MnGa2Se2S2 (space group P1), at 600 K | r2SCAN meta-GGA | lattice thermal conductivity 3.9 W/(m K) | isotopically pure lattice thermal conductivity 3.9 W/(m K) | lattice thermal conductivity in 100 nm grains 2.4 W/(m K) | lattice thermal diffusivity 2.3 mm²/s | isochoric heat capacity 1.72 MJ/(m³ K) | heat capacity weighted anharmonic linewidth percent of frequency 2.6